Formula  Space group  Method  Bulk modulus K [GPa]  measured
ScIrO4  P2_1/c  r2SCAN meta-GGA  193  -
AuGeTe  P2_13  r2SCAN+rVV10  83  -
Ni4GaGe  Pmc2_1  r2SCAN meta-GGA  191  -
InSn2Br5  I4/mcm  r2SCAN meta-GGA  14  -
AlZr7N8  Fm-3m  r2SCAN meta-GGA  261  -
Mo24GaSi7  Im-3  r2SCAN meta-GGA  263  -
Sc2Ni3Si4  Cmce  r2SCAN meta-GGA  158  -
MnCo4Ge6  I-42m  r2SCAN meta-GGA  146  -
Li2WO3(TeO3)  P2_1/c  r2SCAN+rVV10  59  -
Al2TeSe2  I4_1md  r2SCAN+rVV10  28  -
stannite Cu2HgSnTe4  -  DFT (PBEsol)  51  -
Ba6Y2Al4O15  P2/c  r2SCAN meta-GGA  104  Ba6Y2Al4O15 (phase not stated): bulk modulus = 89.8 GPa (ceramic)